First-principles data

Formula & Space group & Case & Theory & Remark & Work function Φ [eV] \\
\hline
YbPb3 & Pm-3m & (111) surface, 8.3 Å film & r2SCAN+SOC & - & 3.73 \\
In2Te & C2/m & (010) surface, 10.9 Å thick & DFT-HSE06 & - & 4.21 \\
Ru3CoAl4 & I4/mmm & (100) surface, 10.4 Å thick & DFT (LDA) & - & 5.03 \\
HfPd2Cu & Pmmn & (100) surface, 6.8 Å film & r2SCAN+SOC & - & 4.30 \\
CoNiSi2 & P2_1 & (100) surface, 8.8 Å thick & DFT (LDA) & - & 5.10 \\
NbNi8 & I4/mmm & (100) surface, 7.5 Å film & DFT-HSE06 & doubtful & 4.34 \\
CoPd & - & (10-10) thin film, film thickness ~9 Å, {211}-oriented with respect to the parent cubic axes, Cu in place of the outermost Pd & DFT-HSE06 & - & 4.42 \\
Zr2V3Pt & P6_3/mmc & (10-10) surface, 8.8 Å thick & WC & - & 3.06 \\
Ca8Mg2Rh & - & (001) thin film, roughly 13 angstroms thick, using the ordered phase's crystallographic axes, outermost calcium atoms replaced by barium & DFT-PBEsol & - & 2.60 \\
Rb2TcCl2I4 & C2/m & (110) surface, 18.3 Å film & DFT (LDA) & - & 5.17 \\
CoCrP2 & P2_1/m & (001) surface, 17.3 Å thick & DFT (LDA) & - & 5.43 \\
Sc2Ni6Si & C2/m & (001) surface, 10.7 Å thick & DFT-r2SCAN & - & 4.62 \\